the reaction TaH3Cp2* → TaH3(Cp)* + (Cp)* on N-terminated ε-TaN(10-11); optB88-vdW//rev-vdW-DF2 (remark: the same calculation in rev-vdW-DF2 missed its lab check; an adsorbate's ring lies on the surface, and has nearly left its metal; it probably has a faster way to split); activation barrier relative to the adsorbed reactant: 0.52 eV
Si2CN4 (No. 41), W incorporated on the Si sublattice (W_Si); DD-RSH-CAM; nearest-neighbour W–N distance, charge state +2: 1.82 angstrom; distance of the W atom from the lattice site, charge +2: 0.06 angstrom; nearest-neighbour W–N distance, charge state +1: 1.86 angstrom; distance of the W atom from the lattice site, charge +1: 0.15 angstrom; nearest-neighbour W–N distance, charge state 0: 1.91 angstrom; distance of the W atom from the lattice site, charge 0: 0.24 angstrom
aqueous conversion of [Pb(C4H3O6)(H2O)]⁻ (distorted seesaw, singlet, ligand bound by 1 alcohol O, 1 alcohol OH and 1 carboxyl O, protonated at coordinated alcohol O) to [Pb(C4H4O6)(OH)]⁻ (trigonal pyramidal, singlet, ligand bound by 2 carboxyl O, protonated at alcohol O ×2), balanced by liquid water; ligand, in any protonation state: L-tartrate; LC-ωPBE-D3(BJ)/SMD//B3LYP-D4 with no outer waters (remark: not checked against measurements); standard ΔG at 25 °C: 14.5 kJ mol⁻¹
P-doped silica glass (PSG, atomic P/Si = 1/8, Si32P4O74 supercell), reaction Si-O + CH3OH → Si-OCH3 + H-O of one molecule with one Si-O bond, at one 1.61 Å bond picked as typical, with the attacked Si bonded to 4 O, and the leaving O to 2 Si at an angle of 132° to the bond, with the molecule beside it, before it reacts; r²SCAN+rVV10 (remark: the glass is a bond-switching model); atoms-in-molecules (AIM) charge on the Si undergoing attack: 3.27 e; QTAIM charge of the leaving O atom: -1.62 e; atoms-in-molecules (AIM) net charge of the molecule's oxygen: -1.18 e; net Bader charge on the transferring H: 0.62 e
amorphous ZnSnO3, reaction Sn-O + HF → Sn-F + H-O of one molecule with one Sn-O bond, at one 2.08 Å bond picked as typical, with the attacked Sn bonded to 6 O, and the leaving O to 2 Zn and 2 Sn at angles of 100°, 102° and 129° to the bond; PBE0-D3(BJ) on r²SCAN+rVV10 geometries (remark: the same calculation in r2SCAN+rVV10 missed its lab check on reaction energies; a learned potential made the glass; other bonds change too; the search is unsure in glasses with a metal; the molecule falls apart with no barrier; the attacked bond doesn't fully break; includes a lasting rearrangement of the glass); energy change on reaction, starting from the free gas and the gas-free glass (negative when favoured): 0.00 eV
SiCl4 adsorbed on Si-terminated IrSi(011) (axes b < a < c) precovered with 2.5 CH2CHCH2 per nm², 1.57 nm² cell; rev-vdW-DF2; Cl–Si bond length in the adsorbate: 2.04 angstrom
homogeneous gas reaction SiH2I2 + CF3 → SiHI2 + CHF3 (abstraction route); PW6B95-D3(BJ)//ωB97X-D3(BJ) (remark: the same calculation in ωB97M-V missed its lab check on activation energies); enthalpy barrier at 298 K with respect to the free reactants on the doublet potential energy surface: 5.5 kJ mol⁻¹
fluorinated anatase TiO2(101), with 5.2 terminal F and 5.2 bridging F per nm², recoil ejection of F from the surface, kick along the outward normal to the F atom, which has 1 F-Ti bond to the surface and is outermost, 1.16 nm² cell at 0 K; r²SCAN (remark: on a coarse k-mesh that may miss the band edges); calculated Eg (slab, before recoil): 2.89 eV